Computed values

Task: estimate the PW91 result for the hafnium vanadium aluminum silicide Hf3VAlSi3 (No. 6).
Answer: N(E) within ~0.2 eV of EF 0.334 states/eV per atom